mBEEF predicts that AlPdIrZr (F-43m) has a near-Fermi-level density of states (DOS, window half-width ≈ 0.4 eV) of 0.533 states/eV per atom. OFR2 predicts that bromine replacing sulfur (Br_S) (site 1 of 2) in Sn4AsSeS2 (P2/m) (1 in 8) has a near-Fermi-level density of states (DOS, window half-width ≈ 0.4 eV) of 0.317 states/eV per atom. HSE06+D3(BJ) gives Ta2ZrHfTe8 (P-3m1) a near-Fermi-level density of states (DOS, window half-width ≈ 0.4 eV) of 0.384 states/eV per atom. HSE06 hybrid DFT gives Ag substituting for Pt in PtCoO2 (R-3m) (14.3% Ag) a near-Fermi-level density of states (DOS, window half-width ≈ 0.4 eV) of 0.049 states/eV per atom. HSE06 hybrid DFT predicts that Cr2Nb2VTi2 (C2/m) has a near-Fermi-level density of states (DOS, window half-width ≈ 0.4 eV) of 0.886 states/eV per atom and a mixing energy relative to Ti3Nb2Cr2 and V3Nb2Cr2 in the C2/m structure of 36.84 meV atom⁻¹. optPBE-vdW predicts that thallium replacing aluminum (Tl_Al) (12-fold site) in Al8Mn4Sc (C2/m) (1 in 16) has a near-Fermi-level density of states (DOS, window half-width ≈ 0.4 eV) of 0.744 states/eV per atom. r2SCAN meta-GGA gives Al6Rh6Si2Ge (R-3) a near-Fermi-level density of states (DOS, window half-width ≈ 0.4 eV) of 0.375 states/eV per atom and a mixing energy relative to Rh2Al2Si and Rh2Al2Ge in the P-3m1 structure of 1.135 meV atom⁻¹. HSE03 predicts that Al5MoTi2 (P4/mmm) has a near-Fermi-level density of states (DOS, window half-width ≈ 0.4 eV) of 0.440 states/eV per atom. HSE12 gives I substituting for S in PdBiS (P213) (1 in 8) a near-Fermi-level density of states (DOS, window half-width ≈ 0.4 eV) of 0.217 states/eV per atom. r2SCAN meta-GGA predicts that molybdenum replacing tungsten (Mo_W) in D1a Ni4W (25% Mo) has a near-Fermi-level density of states (DOS, window half-width ≈ 0.4 eV) of 0.976 states/eV per atom. GGA-PBEsol gives bismuth replacing silicon (Bi_Si) in FeSi2 (P4/mmm) (1 in 16) a near-Fermi-level density of states (DOS, window half-width ≈ 0.4 eV) of 0.468 states/eV per atom, a spin polarization near the Fermi level of 21.12 %, a net magnetic moment of the simulation cell (spin only) of 1.807 μB and a maximum site-projected spin moment of 0.291 μB. r2SCAN+rVV10 predicts that neutral ruthenium on the aluminum site (Ru_Al) (11-fold site) in Al5RuTi (P4/mmm) (28-atom cell) has a near-Fermi-level density of states (DOS, window half-width ≈ 0.4 eV) of 0.443 states/eV per atom. BLYP predicts that a neutral indium vacancy (V_In) in In2ZnMg3 (P4/mmm) (24-atom cell) has a near-Fermi-level density of states (DOS, window half-width ≈ 0.4 eV) of 0.401 states/eV per atom. r2SCAN meta-GGA gives rhenium replacing manganese (Re_Mn) in G-phase Al12Mn (1 in 4) a near-Fermi-level density of states (DOS, window half-width ≈ 0.4 eV) of 0.267 states/eV per atom. HSE03 predicts that a neutral silver vacancy (V_Ag) (site 5 of 7) in Al3Ag7 (P1) (30-atom cell) has a near-Fermi-level density of states (DOS, window half-width ≈ 0.4 eV) of 0.252 states/eV per atom. WC gives Si substituting for As (next to 4 Al) in GaAl3N2As2 (P3m1) (1 in 8) a near-Fermi-level density of states (DOS, window half-width ≈ 0.4 eV) of 0.144 states/eV per atom. HSE06 hybrid DFT gives a neutral gold vacancy (V_Au) (site 2 of 3) in Cu6Au5Ni (Cmmm) (36-atom cell) a near-Fermi-level density of states (DOS, window half-width ≈ 0.4 eV) of 0.233 states/eV per atom. r2SCAN meta-GGA gives NiMn2Cr (Fm-3m) (remark: doubtful) a near-Fermi-level density of states (DOS, window half-width ≈ 0.4 eV) of 0.649 states/eV per atom, a spin polarization near the Fermi level of -7.50 % and a maximum site-projected spin moment of 3.795 μB. r2SCAN meta-GGA predicts that Sb substituting for Sn in NbMoSn4 (I4/mcm) (1 in 16) has a near-Fermi-level density of states (DOS, window half-width ≈ 0.4 eV) of 0.553 states/eV per atom. TM predicts that MoNb2TaC2 (P3m1) has a near-Fermi-level density of states (DOS, window half-width ≈ 0.4 eV) of 0.376 states/eV per atom. optB86b-vdW predicts that zirconium replacing niobium (Zr_Nb) in NbGe2 (P3_212) (1 in 9) has a near-Fermi-level density of states (DOS, window half-width ≈ 0.4 eV) of 0.340 states/eV per atom. DFT-LDA predicts that BaAg2Al2 (I4/mmm) has a near-Fermi-level density of states (DOS, window half-width ≈ 0.4 eV) of 0.559 states/eV per atom. GGA-PBEsol gives Ti12Al6CN5 (P-31m) a near-Fermi-level density of states (DOS, window half-width ≈ 0.4 eV) of 0.440 states/eV per atom and a mixing energy relative to Ti2AlN and Ti2AlC in the P63/mmc structure of -4.924 meV atom⁻¹. r2SCAN meta-GGA gives neutral palladium on the molybdenum site (Pd_Mo) (next to 1 Mo and 11 Pd) in Pd13Mo3 (Amm2) (32-atom cell) a near-Fermi-level density of states (DOS, window half-width ≈ 0.4 eV) of 0.915 states/eV per atom.